| compound | system | functional | result |
|---|---|---|---|
| the intermediate in the aqueous cleavage of the B-O bond of B(OH)2-OSi(OH)3 (a cluster model of borosilicate glass) by F⁻ | no further explicit waters, etchant at 1 mol/L, associative path; at this point: adduct | B3LYP-D4/C-PCM | B-O distance (bond to the leaving group) 1.478 Å; B-F distance (new bond) 1.451 Å; angle between the new bond and the bond to the leaving group 106 degrees |
| second transition state in the aqueous cleavage of the B-O bond of B(OH)2-OSi(OH)3 (a cluster model of borosilicate glass) by OH⁻ | 2 further explicit waters, etchant at 1 mol/L, associative path; at this point: 2 H transfers | B3LYP-D4/C-PCM | B-O distance (bond to the leaving group) 1.462 Å; magnitude of the imaginary frequency 981 cm-1 |